Calculated properties

crystal	functional	remark	bond dissociation energy at 0 K [eV]
dissociation of CrOCl into CrCl and O in the gas phase	CCSD(T)//ωB97X-D3(BJ)	not checked against measurements; some of this molecule's thresholds have a large triples correction	5.20
dissociation of PHBr2 into PBr2 and H in the gas phase	CCSD(T)//ωB97X-D3(BJ)	not checked against measurements	3.06
the gas-phase dissociation ZrI3 → ZrI2 + I	PBE0-D3(BJ)//ωB97X-D3(BJ)	not checked against measurements	3.72
the gas-phase dissociation ZnCl2(AsH3) → ZnCl2 + AsH3	r2SCAN-D4//ωB97X-D3(BJ)	not checked against measurements	0.33
dissociation of gaseous GeH(NH2)2 into GeH(NH2) and NH2	PBE0-D3(BJ)//ωB97X-D3(BJ)	not checked against measurements	1.89
dissociation of WSF into WF and S in the gas phase	B2GP-PLYP-D3(BJ)//ωB97X-D3(BJ)	not checked against measurements	5.84
gas-phase dissociation Hf(MeCp)2(OMe) → Hf(MeCp)2 + OCH3	r2SCAN-D4//ωB97X-D3(BJ)	not checked against measurements; a ground state's spin is unsure	4.93
dissociation of BHF2 into BHF and F in the gas phase	CCSD(T)//ωB97X-D3(BJ)	not checked against measurements	7.41